Simulation summary

LAK gives the Pt<sub>Ti</sub> defect in L12 TiPd<sub>3</sub> (on 1 of 8 sublattice sites) (remark: doubtful: the average over energy may be far from the value at the Fermi level itself, and can even change the other way) a density of electronic states g(E) within roughly 0.4 eV on either side of the Fermi level of 0.428 states/eV per atom.
DFT (PBEsol) gives a tetragonal Hf<sub>3</sub>RuZn<sub>2</sub>(110) slab [P4/mmm] (film 6.9 angstroms in thickness) an electron work function of 4.29 eV.
hybrid DFT (HSE06) predicts that tetragonal Mg<sub>4</sub>AgGa<sub>5</sub> [P4/mmm] (remark: doubtful: it includes the strain energy of another functional's geometry) has an E<sub>form</sub> of -0.10 eV atom⁻¹.
EV93 predicts that a trigonal Ti<sub>3</sub>TaSn<sub>2</sub>(10-10) slab [P-3m1] (film 8.1 angstroms in thickness) has an electron work function of 3.76 eV.
vdW-DF-C09 predicts that cubic KTlLiRhF<sub>6</sub> [F-43m] has an elastic Debye temperature θ<sub>D</sub> of 302.0 K.
BEEF-vdW predicts that a tetragonal RaBe<sub>2</sub>P<sub>2</sub>(100) slab [I4/mmm] (film 5.6 angstroms in thickness) has a conduction band minimum below the vacuum level of 3.94 eV.
PET-OMat-S (machine-learned potential) gives the neutral Vac<sub>Sr</sub> defect (site 3 of 3) in monoclinic Sr<sub>6</sub>Sn<sub>2</sub>O [P2<sub>1</sub>/c] (36-atom supercell, elemental reference states) a ΔE<sub>f</sub> of 0.75 eV.
HSEsol gives the (100) surface of LaSnO [P4/nmm] (10.1 Å film) a calculated E<sub>g</sub> of 0.00 eV.
hybrid DFT (HSE06) gives a trigonal TiNiAl<sub>2</sub>(11-20) slab [P3m1] (film 8.4 angstroms in thickness) a density of electronic states g(E) within roughly 0.2 eV on either side of the Fermi level of 0.498 states/eV per atom.
DFT (PBEsol) gives a cubic TaSn(001) slab [P2<sub>1</sub>3] (film 5.4 angstroms in thickness) a calculated E<sub>g</sub> of 0.00 eV.
PET-OMat-S (machine-learned potential) gives the Au<sub>Ru</sub> defect in tetragonal NbRu<sub>2</sub>Cu [P4/mmm] (on 1 of 16 sublattice sites) a substitution energy of -0.13 eV.
r2SCAN+SOC predicts that a tetragonal Zr<sub>4</sub>PdAg(101) slab [P4/mmm] (film 12.6 angstroms in thickness) has an electron work function of 3.25 eV.